Calculated properties

Compound	Space group	System	Method	Remark	Result	measured
tetragonal YTaGe	P4/nmm	-	r2SCAN+SOC	doubtful: the average over energy may be far from the value at the Fermi level itself, and can even change the other way	DOS within ~0.2 eV of EF 0.929 states/eV per atom	-
tetragonal CuAgHgSnTe4	I-4	(001) plane strained biaxially by +2.25%, remaining dimensions unchanged	r2SCAN	-	E_strained − E_unstrained 9.430 meV/atom; average of the two in-plane principal stresses (tension taken as positive) 2.069 GPa	-
orthorhombic TaSi3C4	Amm2	-	SevenNet-0 (machine-learned potential)	-	formation energy from the elements -0.2 eV per atom	-
tetragonal VMn2Sn	P4/mmm	-	LDA	doubtful: it includes the strain energy of another functional's geometry	formation energy from the elements 0.1 eV per atom	-
rhombohedral Sn7Si2C	R3m	-	PBEsol	-	computed VBM–CBM gap 0.0 eV	-
monoclinic Pt10FeNi	P2/m	-	PET-OMat-S (machine-learned potential)	not the ground state	formation energy from the elements 0.0 eV per atom	-
monoclinic Ag2ZnGa2S5	Cm	-	r2SCAN	-	hole effective mass (harmonic mean over directions) 0.833 m₀	-
ferberite (FeWO4)	P2/c	+2.25% biaxial strain in the (001) plane, other dimensions held	PBEsol	-	R(589 nm) 25.88 %; 589 nm refractive index 3.011; k at 589 nm 0.402; 193 nm refractive index 1.653; k at 193 nm 1.337	unstrained FeWO4 (ferberite, P2/c): refractive index 2.4 (at 671 nm)